Calculated properties

According to DFT-PBEsol, N substituting for O (site 1 of 3) in Cs2CO3 in P21/c (1 in 12) has a net spin magnetic moment per cell of 1 μB and a largest on-site spin moment of 0.404 μB.
At the DFT-r2SCAN level, a (11-20) slab of RaCd2P2 in P-3m1 (11.0 Å film) shows a surface energy per unit area of 0.6 J/m^2.
At the PBEsol+DMFT level, a (001) slab of rocksalt chromium nitride in Fm-3m (6.1 Å film) (remark: not the ground state) shows a largest paramagnetic-state d-shell local moment at long times of 2.852 μB and a largest instantaneous d-electron local moment of 3.086 μB.
According to r2SCAN+D3(BJ)-ATM, a (001) slab of rubidium metaphosphate in P21/c (12.0 Å film) has a conduction band minimum below the vacuum level of 0.6 eV.
At the DFT-PBEsol level, CsRbCd2As2 in P4mm shows a cell volume per atom of 30 A^3/atom.
At the DFT-PBEsol level, BaCa3Pd in I4mm shows a cell volume per atom of 38 A^3/atom.
According to r2SCAN+D3(BJ), a sheet of GaCl in C2/m (1 layer) has a calculated band gap E_g of 1.0 eV.
At the DFT-HSE06 level, a (110) slab of Hf5Te4 in I4/m (7.5 Å film) shows a calculated band gap E_g of 0.0 eV.